Q: What does PBEsol on HSE06 geometries give for Zr_C in cubic diamond (carbon) (charge +1, spin 1/2, about Cs symmetry, nucleus: C with 4 C at 1.51 to 1.55 Å, 2.21 Å from the atom with the most spin, mean of 2 alike)?
A: The ¹³C Fermi contact term a is 18.6 MHz, the b(¹³C) (where A∥ = a + 2b) is 3.93 MHz and the site spin magnetisation (Voronoi-cell integration) is 0.030 electrons.